{"formula": "the aqueous cleavage of the Si-Si bond of SiF3-Si(GeH3)3 (a cluster model of SiGe) by OH⁻", "case": "3 further explicit waters, etchant at 1 mol/L, associative path", "xc": "r2SCAN-D4/SMD//B3LYP-D4", "remark": "this method missed its lab check", "G(TS1) − ΣG(isolated reactants) at 25 °C (Si–O bond formation and 2 H transfers) [kJ mol⁻¹]": 34.3, "free-energy difference at 25 °C (first intermediate, an adduct, minus separated reactants) [kJ mol⁻¹]": -66.5, "Gibbs free energy change ΔG on going from the separated reactants to the second TS (Si–O bond formation) at 25 °C [kJ mol⁻¹]": -29.8, "ΔG of the second intermediate vs. separated reactants (adduct, 25 °C) [kJ mol⁻¹]": -32.6, "free energy of the third TS referenced to infinitely separated reactants (Si–Si breaks) at 25 °C [kJ mol⁻¹]": -14.5, "Gibbs energy at 25 °C of the third reaction intermediate (bond broken, new group bonded to the center) minus that of the separated reactants [kJ mol⁻¹]": -43.9}
{"formula": "the aqueous cleavage of the Si-Si bond of Si(SiH3)2F-SiH3 (a cluster model of silicon) by HF2⁻ with NH4⁺", "case": "3 further explicit waters, etchant at 1 mol/L, its parts already together, associative path", "xc": "ωB97M-V/C-PCM//B3LYP-D4", "remark": "this method missed its lab check; no saddle was found, so a constrained structure stands in for it", "relative Gibbs energy of TS1 (Si-F bond forming and H transfer, 25 °C, separated reactants taken as zero) [kJ mol⁻¹]": 57.0}
{"formula": "the aqueous cleavage of the Si-N bond of Si(NH2)3-NHBH2 (a cluster model of SiBN) by HF2⁻", "case": "3 further explicit waters, etchant at 1 mol/L, associative path", "xc": "PBE0-D3(BJ)/SMD//B3LYP-D4", "remark": "this method missed its lab check", "relative Gibbs energy of TS1 (Si-F bond forming and H transfer, 25 °C, separated reactants taken as zero) [kJ mol⁻¹]": 54.2, "free energy of the adduct intermediate relative to the isolated reactants at 25 °C [kJ mol⁻¹]": 46.7, "free energy of the second transition state (Si–N bond breaking and hydrogen transfer) with respect to the isolated reactants at 25 °C [kJ mol⁻¹]": 57.0}
{"formula": "the aqueous cleavage of the Si-Si bond of Si(OH)3-SiH(SiH3)2 (a cluster model of silicon) by water", "case": "3 further explicit waters, in pure water, associative path", "xc": "r2SCAN-D4/SMD//B3LYP-D4", "remark": "this method missed its lab check; in ωB97M-V/SMD it lies below a neighboring minimum, so is no barrier from that side", "ΔG of TS1 for Si-O bond formation at 25 °C with respect to the separate reactants [kJ mol⁻¹]": 53.5, "ΔG‡ for H transfer via TS3 measured from the separated reactants at 25 °C [kJ mol⁻¹]": 28.4}
{"formula": "hydrolytic Si–N bond cleavage in the silicon nitride model cluster Si(NH₂)₃–N(SiH₃)₂ by water with CH₃COOH assistance in the aqueous phase", "case": "3 additional explicit water molecules, 1 M etchant, associative mechanism", "xc": "LC-ωPBE-D3(BJ)/SMD//B3LYP-D4", "remark": "this method missed its lab check; no saddle was found, so a constrained structure stands in for it", "ΔG of TS1 for Si-O bond formation at 25 °C with respect to the separate reactants [kJ mol⁻¹]": 20.0}
{"formula": "Si(SiH₃)₃-SiH₃ + H₂O₂ + F⁻ in water, oxidation at the Si-Si bond (cluster model of silicon)", "case": "extra explicit H2O: 3, etchant: 1 M and preassociated, oxidation: multistep", "xc": "r2SCAN-D4/SMD//B3LYP-D4", "remark": "this method missed its lab check; no saddle was found, so a constrained structure stands in for it", "ΔG(TS1) vs. separated reactants (Si-F forms, Si-Si breaks, 25 °C) [kJ mol⁻¹]": 69.4}
{"formula": "oxidation of the Si–H bond in the silicon cluster model SiH(SiH₃)F–H by HO₂⁻ in aqueous solution", "case": "reactants plus 3 explicit H2O, etchant conc. 1 M, multistep oxidative route", "xc": "ωB97M-V/C-PCM//B3LYP-D4", "remark": "this method missed its lab check; no saddle was found, so a constrained structure stands in for it", "ΔG of TS1 for Si-O bond formation at 25 °C with respect to the separate reactants [kJ mol⁻¹]": 16.7}
{"formula": "breaking of the Si-Si bond in SiF₃-SiH₂PH₂ by HF₂⁻ in water (P-doped silicon modelled as a cluster)", "case": "3 additional explicit water molecules, 1 M etchant, associative mechanism", "xc": "r2SCAN-D4/SMD//B3LYP-D4", "remark": "this method missed its lab check; no saddle was found, so a constrained structure stands in for it", "ΔG of TS1 for Si-F bond formation at 25 °C with respect to the separate reactants [kJ mol⁻¹]": 27.5}
{"formula": "aqueous cleavage of the Ge-Ge bond of GeH3-GeH3 (a cluster model of germanium) by F⁻ with NH4⁺", "case": "1 M pre-complexed etchant, +3 explicit H2O, direct reaction, no adduct formed", "xc": "LC-ωPBE-D3(BJ)/SMD//B3LYP-D4", "remark": "this method missed its lab check; no saddle was found, so a constrained structure stands in for it", "ΔG(TS1) vs. separated reactants (Ge-F forms, Ge-Ge breaks, 25 °C) [kJ mol⁻¹]": 156.9, "Gibbs free energy change ΔG on going from the separated reactants to the second TS (Ge–O bond formation) at 25 °C [kJ mol⁻¹]": 156.6}
{"formula": "Ge–O bond cleavage in Ge(OH)-OGeOH (a cluster model of GeO) by HF₂⁻ in aqueous solution", "case": "3 additional explicit water molecules, 1 M etchant, associative mechanism", "xc": "ωB97M-V/C-PCM//B3LYP-D4", "remark": "this method missed its lab check; no saddle was found, so a constrained structure stands in for it; in ωB97M-V/SMD it lies below a neighboring minimum, so is no barrier from that side", "relative Gibbs energy of TS1 (Ge-F bond forming and H transfer, 25 °C, separated reactants taken as zero) [kJ mol⁻¹]": 25.1}
{"formula": "Si-O bond breaking by H₃PO₄(aq) in SiO₂ modeled as a Si(OH)₃-OSiH₃ cluster", "case": "4 additional explicit water molecules, 1 M etchant, associative mechanism", "xc": "ωB97M-V/SMD//B3LYP-D4", "remark": "this method missed its lab check; in ωB97M-V/SMD it lies below a neighboring minimum, so is no barrier from that side", "relative Gibbs energy of TS1 (Si-O bond forming and H transfer, 25 °C, separated reactants taken as zero) [kJ mol⁻¹]": 52.5}
{"formula": "Si-Ge bond breaking by HF(aq) in SiGe modeled as a SiF₃-Ge(SiH₃)₃ cluster", "case": "3 additional explicit water molecules, 1 M etchant, associative mechanism", "xc": "LC-ωPBE-D3(BJ)/SMD//B3LYP-D4", "remark": "this method missed its lab check; in ωB97M-V/SMD it lies below a neighboring minimum, so is no barrier from that side", "relative Gibbs energy of TS1 (Si-F bond forming and H transfer, 25 °C, separated reactants taken as zero) [kJ mol⁻¹]": 27.4, "ΔG‡ of TS3 for Si–O formation with H transfer at 25 °C, measured from the separated reactants [kJ mol⁻¹]": 69.3}
{"formula": "solution-phase oxidation by HO₂⁻ of the Ge–Si linkage in Ge(SiH₃)(OH)₂–SiH₃ (a cluster mimicking SiGe, with water as solvent)", "case": "reactants plus 2 explicit H2O, etchant conc. 1 M, multistep oxidative route", "xc": "ωB97M-V/C-PCM//B3LYP-D4", "remark": "this method missed its lab check", "ΔG of TS1 for Si-O bond formation at 25 °C with respect to the separate reactants [kJ mol⁻¹]": 12.9, "free energy at 25 °C of the 1st intermediate, before bond scission, taking the separated reactants as zero [kJ mol⁻¹]": -12.3, "ΔG_TS2 relative to the free reactants (Ge-Si breaking, T = 25 °C) [kJ mol⁻¹]": 6.8, "free energy of INT2 (bond broken, no replacement group bound) with respect to the isolated reactants at 25 °C [kJ mol⁻¹]": -33.8, "ΔG_TS3 (relative to separated reactants, Ge-O formation, O-O cleavage, T = 25 °C) [kJ mol⁻¹]": 9.8}
{"formula": "the aqueous cleavage of the Si-C bond of Si(OH)F2-CH3 (a cluster model of a low-k organosilicate) by two HF", "case": "3 further explicit waters, etchant at 1 mol/L, its parts already together, associative path", "xc": "ωB97M-V/SMD//B3LYP-D4", "remark": "this method missed its lab check; a structure keeps a stray imaginary mode", "Gibbs energy of the first transition state relative to the separated reactants (2 Si-F bonds form and 3 H transfers, 25 °C) [kJ/mol]": 132.0}
{"formula": "aqueous cleavage of the Si-N bond of Si(OSiH3)2(NH2)-NHSiH3 (a cluster model of silicon oxynitride) by HO2⁻ (keeping its O-O bond)", "case": "3 additional explicit water molecules, 1 M etchant, associative mechanism", "xc": "PBE0-D3(BJ)/SMD//B3LYP-D4", "remark": "this method missed its lab check; the vibrations don't confirm a saddle", "ΔG of TS1 for Si-O bond formation at 25 °C with respect to the separate reactants [kJ mol⁻¹]": 36.7}
{"formula": "aqueous cleavage of the Ge-Si bond of GeH2-Si on an edge of a ten-atom cage cut from silicon and capped with H, as on a (100) face, with Si elsewhere (a cluster model of SiGe) by OH⁻", "case": "direct mechanism with no adduct intermediate, 3 additional explicit waters, etchant concentration 1 mol/L", "xc": "ωB97M-V/SMD//B3LYP-D4", "remark": "this method missed its lab check; no saddle was found, so a constrained structure stands in for it", "relative free energy of the first TS at 25 °C (Ge–O formation, Ge–Si rupture and H transfer, separated reactants taken as zero) [kJ mol⁻¹]": 93.9}